Computed values

dissociative (e,2e) reaction of gas-phase ReF2 leading to neutral ReF and the F⁺ ion; r2SCAN-D4//ωB97X-D3(BJ) (remark: not checked against measurements; a ground state's spin is unsure); thermochemical threshold at 0 K: 23.20 eV
the gas-phase dissociative electron attachment e⁻ + AgF2 → AgF + F⁻; r2SCAN-D4//ωB97X-D3(BJ) (remark: not checked against measurements); thermochemical threshold at 0 K: -0.83 eV